compound  space group  system  functional  remark  surface formation energy [J m-2]
ordered W1.5Mo0.5Cr(110) surface  P4/mmm  8.6 Å thick layer  BLYP  doubtful: it includes the strain energy of another functional's geometry  2.42